Al1 O3 V1(101̄4) slab (space group R3̄) / r2SCAN / γ_surf 1.66 J m-2
Co3 La2 Ni7 (space group Pmma) / r2SCAN / net magnetization 0.62 Bohr magnetons per atom
Co4Rh (space group I4/m) / r2SCAN / cell volume per atom 11.6 A^3/atom
Cu3 O5 Zr1 (space group P1̄) / r2SCAN / theoretical band-gap energy 0.86 eV
Fe8 Nb1 Zr3(103) slab (space group P4̄m2) / r2SCAN+rVV10 / γ_surf 2.74 J m-2
ScBe4C2N (space group R3m) / HSE06 / theoretical band-gap energy 1.27 eV
Al2 Si2 Zn1 (space group P4/mmm) / r2SCAN / cell volume per atom 15.4 A^3/atom
MnFe2IrO6 (space group P-1) / r2SCAN+U / E_f -1.53 eV per atom